WCl5 on clean Si0.5Ge0.5(100), p(2×2) reconstruction with asymmetric (buckled) dimers, non-dissociative adsorption, θ = 0.82 nm⁻²; r2SCAN+rVV10 (remark: distant slab atoms move, so it may depend on the cell's size; one random arrangement of the alloy; at best metastable, as a reacted form is lower in r2SCAN+rVV10); shortest W-Si bond length between adsorbate and surface 2.65 Å; shortest W-Ge bond length between adsorbate and surface 2.52 Å; shortest Cl-Ge bond length between adsorbate and surface 2.28 Å; shortest Cl-Si bond length between adsorbate and surface 2.20 Å; largest change in W-Cl bond length on adsorption 0.396 Å